Calculated properties

formula & space group & case & functional & remark & result \\
\hline
clean Ru(0001) & - & one impact of a neutral 5 eV Cl atom, incident along the normal, aimed at a point 0.1 Å from the highest Ru atom, on a line that passes 0.10 Å from Ru at the top and 1.48 Å from Ru 2.0 Å below the top, slab at 0 K, at the moment of the greatest force on the projectile & DFT (r2SCAN) & not checked against measurements; one trajectory, not a mean & potential energy (relative to the slab at rest and the projectile far away) 3.16 eV \\
amorphous In-Ga-Zn oxide (In:Ga:Zn = 1:2:1) & - & O atom (bonded to 3 Ga; 3.87 Å from the defect) at an O vacancy (charge 0; the missing O was bonded to 1 In, 1 Ga and 1 Zn; nearest metals Ga at 1.7 Å, In at 1.8 Å, Zn at 1.9 Å, Ga at 3.7 Å and In at 4.0 Å) & HSE06 on r2SCAN geometries & such values missed their lab check; a learned potential made the glass & quadrupole coupling C_Q of ¹⁷O 5.03 MHz \\
zincblende ZnO with 2.08% Ce and 2.08% charge-compensating vacancies on the cation sublattice & - & stress-free, one quasi-random Zn46CeO48 cell & DFT (r2SCAN) & not checked against measurements & lattice constant a 4.555 Å \\
a Ge dangling bond (backed by two Si and one Ge) with added OH near the interface of SiO2 on relaxed Si0.5Ge0.5(001) & - & 0.9 Å into the Si0.5Ge0.5 from interface 1 & hybrid DFT (HSE06) & one site in one model; the passivant also bonds to other atoms; its rebonding leaves an atom further out short of a bond & net spin moment (charge state +1) 1 μB; largest Hirshfeld spin of one atom, on Ge (charge state +1) 0.53 μB \\
CH3 adsorbed on η2-CuAl(001) terminated by Al and Cu (axes b < c < a) & - & - & rev-vdW-DF2 & this method missed its lab check on binding energies & harmonic free energy of adsorption at 10 Pa (200 °C) -1.28 eV; harmonic free energy of adsorption at 10 Pa (300 °C) -1.06 eV; harmonic free energy of adsorption at 10 Pa (400 °C) -0.84 eV \\
zinc-blende ZnSe & F-43m & Cl on Se's site next to In on Zn's site, charge 0, atom: Cl with 3 Zn at 2.37 to 3.02 Å and 1 In at 2.94 Å, part of the defect & PBEsol ΔSCF on r2SCAN geometries & such values missed their lab check, which had only other elements & core-level Cl 2p binding-energy shift (relative to Cl on Se's site at charge +1) -1.06 eV \\
polar orthorhombic (Pca21) Hf0.5Zr0.5O2 with Mg on 6.25% of the cation sites and Ta on 12.5% of the cation sites & - & stress-free, one quasi-random Hf13Zr13Ta4Mg2O64 cell, single domain, axis 1 the long one and 3 along the polarization as counted from fluorite & r2SCAN+rVV10 & - & clamped-ion piezoelectric constant e33 0.61 C/m²; internal-strain part of the piezoelectric constant e33 -2.16 C/m²; clamped-ion elastic constant C33 444 GPa \\
HfB2 & P6/mmm, no. 191 & Re hopping between interstitial positions & RPBE on r2SCAN geometries & not checked against measurements; may not be converged with the cell's size & solution energy at the highest saddle (against bulk Re) 14.28 eV \\
ZnF2(110) with a single ZnF2 unit added & - & ligand transfer F* + SiHCl(CH3)2 → Cl* + SiHF(CH3)2, which hands Cl to the added Zn atom (originally bonded to 5 F), 1.65 nm² cell & ωB97M-V//r2SCAN+rVV10 & not checked against measurements; the product has a lower form & reaction energy (from the separated reactants to the separated products) -0.46 eV; desorption energy of the gaseous product 1.08 eV \\
amorphous indium-gallium oxide (2:1 In:Ga) & - & O atom (bonded to 3 In at 2.05 to 2.10 Å), defect-free, quenched sample 6 & LAK on r2SCAN geometries & such values missed their lab check; a learned potential made the glass & quadrupole coupling C_Q of ¹⁷O 3.86 MHz \\
the gas-phase protolysis Ir(hfac)(CO)2 + HCl → IrCl(CO)2 + Hhfac & - & Hhfac: hexafluoroacetylacetone (enol), hfac: hexafluoroacetylacetonate & transition-state theory with Eckart tunneling on PBE0-D3(BJ)//ωB97X-D3(BJ) & the same calculation in ωB97M-V missed its lab check on rates & log10 of the rate constant in cm³ molecule⁻¹ s⁻¹ (100 °C, high-pressure limit) -23.7; log10 of the rate constant in cm³ molecule⁻¹ s⁻¹ (200 °C, high-pressure limit) -21.4; log10 of the rate constant in cm³ molecule⁻¹ s⁻¹ (300 °C, high-pressure limit) -19.8; log10 of the rate constant in cm³ molecule⁻¹ s⁻¹ (400 °C, high-pressure limit) -18.7 \\
Ta4N5 & I4/m & dissolved Au, rich limits set by the pure elements or spontaneous vacancies, ignoring other compounds & PBEsol on r2SCAN geometries & not checked against measurements; a lower, disordered structure isn't counted; this route is in doubt & equilibrium activation energy of diffusion as an interstitial, from its most stable site (Ta-rich) 7.31 eV; equilibrium activation energy of diffusion as an interstitial, from its most stable site (N-rich) 6.22 eV \\
amorphous Ga-Zn oxide (Ga:Zn = 5:1) & - & O atom (bonded to 3 Ga; 3.80 Å from the defect) at an O vacancy (charge +2; the missing O was bonded to 2 Ga and 1 Zn; nearest metals Ga at 2.1 Å, Ga at 2.5 Å, Zn at 2.6 Å, Ga at 2.9 Å and Ga at 3.3 Å) & DFT (r2SCAN) & such values missed their lab check; a learned potential made the glass; includes a lasting rearrangement of the glass & quadrupole coupling C_Q of ¹⁷O 5.33 MHz; field-gradient asymmetry η 0.27 \\
ordered Mg0.125Zn0.875Se & F-43m, no. 216 & Pd_Zn defect, an ordered alloy, on the 4b site with 4 Se neighbours at a mean 2.47 Å & hybrid DFT (HSE06) & - & highest stable charge 1 e; lowest stable charge -1 e \\
MoP & P-6m2, no. 187 & Si_P defect, rich limits set by the pure elements or spontaneous vacancies, ignoring other compounds & optB86b-vdW on r2SCAN geometries & not checked against measurements & solution energy (Mo-rich, Si from bulk Si) -0.64 eV; solution energy (P-rich, Si from bulk Si) 0.73 eV \\
OH-terminated amorphous InGaZnO4 (6.9 OH nm⁻²) & - & band of the symmetric W-O stretch of O bonded to Ga and W (mixed with the Ga-O stretch of O bonded to Ga and W; one mode per cell) at the reacting site after the step O-H* + O-WF5* → (O)2WF4* + HF (earlier: WF6 binds at O-H and loses F as HF), 1.2 nm² cell & rev-vdW-DF2 & one small patch, and a learned potential made the glass; the product may have lower forms & mean length of the stretching bonds 1.829 Å \\
the transition state of the gas-phase ligand exchange Ni(dmap)2 + AlH3 → NiH(dmap) + AlH2(dmap) & - & singlet path; dmap: 1-dimethylamino-2-propoxide & ωB97X-D3(BJ) & spin-contaminated & Ni-O distance (breaking bond) 1.99 Å; Ni-O Mayer bond order (breaking bond) 0.72; Al-H distance (breaking bond) 1.69 Å; Al-H Mayer bond order (breaking bond) 0.63; Ni-H distance (forming bond) 1.76 Å; Ni-H Mayer bond order (forming bond) 0.37 \\
alpha-cristobalite SiO2 (101) surface carrying 4.9 × 10¹⁴ single silanols/cm² & - & band of the O-H stretch of weakly hydrogen-bonded OH bonded to Si (the lower in wavenumber of 2 such; one mode per cell) at the reacting site before the step O-HfCl3* + O → O-HfOCl2* + Cl (earlier: HfCl4 binds at O-H and loses Cl as HCl), 1.6 nm² cell & DFT (PBEsol) & not checked against measurements; rough, from few k-points & infrared intensity (per cell, summed over both in-plane directions) 530 km/mol \\
adsorbed Al(C2H5)3 on Me-amd-precovered (3.0 nm⁻²) Al/Ni-terminated NiAl(110) & - & 1.64 nm² cell, Me-amd: N,N'-dimethylacetamidinate & optB88-vdW//rev-vdW-DF2 & the same calculation in rev-vdW-DF2 missed its lab check on clean surfaces; the clean surface's cell may differ in width; it binds differently on the clean surface & change in adsorption energy from the clean surface (positive if weaker) 0.46 eV \\
ordered Hf0.5Zr0.5O2 & Pc, no. 7 & (W_Hf + Y_Hf) complex, an ordered alloy, in its lowest form at each charge & DFT (r2SCAN) & the supercell may bias an open shell's anisotropy; not checked against measurements & lowest principal value of the elastic dipole (positive if it expands the crystal) (charge -1, Fermi level at the valence band top) 3.7 eV; middle principal value of the elastic dipole (positive if it expands the crystal) (charge -1, Fermi level at the valence band top) 7.0 eV; highest principal value of the elastic dipole (positive if it expands the crystal) (charge -1, Fermi level at the valence band top) 10.5 eV \\
scission of the Si-N bond of SiF3-NHSiH3 (a Si3N4 model cluster) by HF2⁻ in aqueous solution & - & 1 further explicit water, etchant at 1 mol/L, associative path & DLPNO-CCSD(T)/CBS//B3LYP-D4 plus ωB97M-V/SMD solvation & this method missed its lab check; with so few waters the separated reactants lie too high, so the etchant seems too reactive & Gibbs energy of the reactant complex relative to the separated reactants (25 °C) 20.9 kJ/mol; Gibbs energy of the first intermediate relative to the separated reactants (adduct, 25 °C) -25.2 kJ/mol; Gibbs energy of the second transition state relative to the separated reactants (Si-O forms and 2 H transfers, 25 °C) 12.6 kJ/mol; Gibbs energy of the second intermediate relative to the separated reactants (adduct, 25 °C) -46.0 kJ/mol; Gibbs energy of the third transition state relative to the separated reactants (Si-N breaks, 25 °C) -27.0 kJ/mol; Gibbs energy of the product complex relative to the separated reactants (25 °C) -57.1 kJ/mol \\
third transition state in the aqueous cleavage of the Si-H bond of SiH-H on an edge of a ten-atom cage cut from silicon and capped with H, as on a (100) face (a cluster model of silicon) by OH⁻ with N(CH3)4⁺ & - & 3 further explicit waters, etchant at 1 mol/L, its parts already together, associative path; at this point: H transfer & ωB97M-V/SMD//B3LYP-D4 & - & intrinsic atomic orbital charge on the central Si 0.75 e; intrinsic atomic orbital charge on the leaving H -0.43 e \\
CaO & Fm-3m, no. 225 & cleavage fracture on (110) planes, with a stepped cut in a cell of 4.79 × 6.78 Å & PBEsol on rescaled r2SCAN geometries & not checked against measurements & relaxed work of separation (both faces together, for the lowest structure found in r2SCAN) 2.35 J/m² \\
cubic GaP & - & Sn_i defect, in the lowest form on its migration path & DFT (r2SCAN) & a rival form or path lies close; not checked against measurements & relaxation volume (charge +2, Fermi level at the valence band top) 31.2 Å³; relaxation volume (charge +2, Fermi level at the conduction band bottom) 25.0 Å³ \\